Calculated properties

compound; symmetry; system; theory; remark; calculated photodiode band gap [eV]
NaCl-type sodium bromide; -; wavelength: 193, thickness: 2000, diameter: 50, bias: 3, gap: HSE06, bands: semilocal, hole mobility: 20; HSE06, with r2SCAN's spin-orbit correction; with an input set by hand; 5.33
HgIn2O4; Fd-3m; wavelength: 355, thickness: 2000, diameter: 50, bias: 3, gap: HSE06, bands: semilocal, hole mobility: 20; HSE06, with r2SCAN's spin-orbit correction; with an input set by hand; 1.55
monoclinic OsSbSe; P21/c; wavelength: 620, thickness: 2500, diameter: 30, bias: 5, gap: HSE06, bands: semilocal; HSE06, with r2SCAN's spin-orbit correction; -; 1.69
orthorhombic PtGeS; Pca21; -; HSE06, with r2SCAN's spin-orbit correction; -; 1.42
Cd4ZnSe5; R3m; -; HSE06, with r2SCAN's spin-orbit correction; -; 1.51
Ag2InGaO4; C2/m; wavelength: 355, thickness: 2000, diameter: 80, bias: 5, gap: HSE06, bands: semilocal; HSE06, with r2SCAN's spin-orbit correction; -; 1.75
monoclinic lead tungsten oxide Pb3WO6; C2/c; -; HSE06, with r2SCAN's spin-orbit correction; -; 3.32
Na2Si2S5; Cmcm; -; HSE06, without spin-orbit coupling; -; 4.50
monoclinic Na2MgSiO4; Pc; -; HSE06, without spin-orbit coupling; -; 5.64
trigonal lanthanum platinum bromide LaPtBr; P-3m1; wavelength: 530, thickness: 600, diameter: 10, bias: 0.5, gap: HSE06, bands: hse06; HSE06, with r2SCAN's spin-orbit correction; -; 1.48
GaGeO3; P-31m; -; HSE06, with r2SCAN's spin-orbit correction; -; 3.93
orthorhombic BiSbS3; Pnma; wavelength: 980, thickness: 1500, diameter: 30, bias: 3, gap: HSE06, bands: hse06, hole mobility: 5.2; HSE06, with r2SCAN's spin-orbit correction; with an input set by hand; 1.31
monoclinic GeSiSe3; C2/m; wavelength: 940, thickness: 600, diameter: 5, bias: 1.2, gap: HSE06, bands: hse06, shift: -0.94; HSE06, with r2SCAN's spin-orbit correction and a shift set by hand; with an input set by hand; 0.60
rhombohedral BiSbTe2S; R3m; -; HSE06, with r2SCAN's spin-orbit correction; -; 0.31
scheelite-type yttrium vanadate; -; -; HSE06, with r2SCAN's spin-orbit correction; -; 4.40
orthorhombic germanium(IV) oxide; Fdd2; -; HSE06, with r2SCAN's spin-orbit correction; -; 5.35